Simulation summary

Ag₂CrO₂ (P3̄m1) was studied in r²SCAN+U, where its maximum magnetic moment on an individual atom equals 2.37 μB, its net magnetization equals 0.50 T, its unsigned degree of spin polarisation at EF equals 81 % and its FM stabilisation energy against the most favourable competing order equals 10 meV per magnetic atom. Within r²SCAN, yttrium orthoaluminate perovskite is found to have an aa component of the lattice thermal conductivity tensor at 300 K (BTE with r2SCAN force constants) of 9.79 W/(m K), a κ_lat,b (300 K, BTE, r2SCAN) of 12.25 W/(m K), a r2SCAN BTE lattice thermal conductivity along c at 300 K of 11.89 W/(m K), a phonon mean free path at which the normalized cumulative κL reaches 0.5 (BTE with r2SCAN, T = 300 K) of 79.8 nm, an isotope-pure κph at T = 300 K, averaged over directions (BTE, r2SCAN) of 11.33 W/(m K) and a four-phonon contribution to the total scattering rate of heat-carrying phonons at 300 K (BTE, r2SCAN) of 3.2 %. As measured, it has a thermal conductivity of 11 W/(m K) (orthorhombic, single crystal, 300 K, undoped). HoPtGe₂ (Immm) was studied in r²SCAN, where its density ρ equals 11.00 g/cc, its energy above the convex hull of competing phases equals 11 meV/atom and its DOS at the Fermi level equals 0.26 per eV per atom. Al (Fm-3m) was studied in Meep, on r²SCAN, where its dense-line contrast of the mask equals 93.9 % and its mask ΔBF between two pitches equals 19.3 nm. Ca₄In₃Ge₄ (401̄) (C2/m) was studied in r²SCAN+rVV10, where its specific surface energy equals 0.8 J/m². O3-NaScO₂ (temperature: 300, bands: hse06, carriers: electrons, doping: 19) was studied in AMSET (r²SCAN's bands fitted to HSE06's, without spin-orbit coupling), where its μn at 300 K from AMSET equals 30 cm²/(V s), its second-best-axis μn at 300 K computed with AMSET equals 34 cm²/(V s), its fraction of electron scattering due to polar phonons in the pure crystal at 300 K equals 98 %, its 1/τ_POP (electrons, pure crystal, 300 K) equals 52.4 per ps, its AMSET carrier mobility at an n-type doping level of 10¹⁹ cm⁻³ and T = 300 K equals 28 cm²/(V s) and its AMSET n-type conductivity at 300 K for n = 10¹⁹ cm⁻³ equals 45 S/cm. Na₂Sn (Cmcm) was studied in r²SCAN, where its density ρ equals 3.43 g/cc, its energy above the convex hull of competing phases equals 31 meV/atom, its atomisation energy per atom equals 2.02 eV atom⁻¹ and its DOS at the Fermi level equals 0.31 per eV per atom. Measurements on Na2Sn (phase not stated) find a density of 3.111 g/cm³ (298 K). tetragonal zirconia was studied in r²SCAN+rVV10, where its maximum acousto-optic figure of merit M2 for longitudinal waves equals 1.40 10⁻¹⁵ s³/kg, its max. Brillouin FOM (n⁷p²/ρv) equals 112 10⁻⁹ m² s/kg, its pressure derivative of the average refractive index (dn/dP) equals 1.19 10⁻³ per GPa and its largest stress-optical coefficient equals 4.88 per TPa. Tb₃Sb₂Te (C2/c) was studied in r²SCAN+rVV10, where its B0 equals 68 GPa. Within r²SCAN+rVV10, reidite (zirconium silicate) (I4₁/a) is found to have a shear modulus μ of 118 GPa and a Young's modulus of 306 GPa. Experiment gives ZrSiO4 (zircon, I41/amd) a shear modulus of 108.92 GPa (single crystal, 298 K, Hill average from single-crystal elastic constants, ultrasonic pulse) and a Young's modulus of 165 GPa (ceramic, 298 K). P₂TeSe₂ (102) (C2/m) was studied in r²SCAN+rVV10, where its specific surface energy equals 0.2 J/m². Within r²SCAN+rVV10, Ag₂HgGeTeS₃ (110) (Cm) is found to have a specific surface energy of 0.4 J/m². Within HSE, Pb₄TiO₆ (Cc) is found to have a calculated Eg^dir of 3.37 eV. Within HSE, Ge₂S₃ (C2) is found to have a calculated Eg^dir of 2.81 eV. Within r²SCAN+rVV10, the (211) surface of In3GaAs4 (P-43m) is found to have a specific surface energy of 0.5 J/m². AcIn₅ (P4/mmm) was studied in r²SCAN, where its shear modulus μ equals 18 GPa and its Young's modulus equals 48 GPa. Within strained cells' levels (r²SCAN, without spin-orbit coupling), Rb₂Sn₂O₃ (R3̄m) is found to have an electron deformation potential of 3.4 eV. MnPtO₄ (100) (I4₁md) was studied in r²SCAN, where its work function equals 7.1 eV. Within r²SCAN, FeRh₃Al₄ (110) (P4/mmm) is found to have a specific surface energy of 2.1 J/m². magnesium orthosilicate (P3̄m1) was studied in HSE, where its calculated E_gap equals 6.7 eV. Experimentally, Mg2SiO4 (forsterite, Pnma) has a band gap of 8.8 eV (298 K, approximate value). Sr₂P (R3̄m) was studied in r²SCAN, where its shear modulus μ equals 10 GPa and its Young's modulus equals 25 GPa. silver tetrafluoroborate (Pnma) was studied in BSE on r²SCAN, where its F K-edge XLD equals 2.07 Mb and its energy of the first F K-edge peak below the conduction band minimum (BSE) equals 0.7 eV. Within r²SCAN, D024 HfPd₃ is found to have a density ρ of 13.13 g/cc, an energy above the convex hull of competing phases of -121 meV/atom, an atomisation energy per atom of 5.57 eV atom⁻¹ and a DOS at the Fermi level of 0.15 per eV per atom. NaGdTi₂O₆ (Pmn2₁) was studied in r²SCAN+U, where its heat of formation equals -3.3 eV atom⁻¹.